Calculated properties

Crystal & Space group & System & Theory & Remark & Result \\
\hline
cubic PtPS & P2$_1$3 & (001) facet, film 8.7 angstroms in thickness & PBEsol & - & vacuum work function 5.30 eV \\
tetragonal V$_3$Mn$_2$Fe & P4/mmm & - & r2SCAN & doubtful & density of states within about 0.4 eV of the Fermi energy 0.511 states/eV per atom; spin polarization P close to the Fermi level 19.08 %; largest local spin magnetic moment μ$_{spin}$ 2.899 μ_B \\
Co2HfSi2 & I4/mmm & Fe substituting for Co, 1 in 10 & mBEEF & doubtful: it includes the strain energy of another functional's geometry & energy of substitution 0.43 eV \\
LaYBi & P4/nmm & (100) surface, 4.6 Å film & HISS & doubtful: it includes the strain energy of another functional's geometry & surface energy 0.91 J/m² \\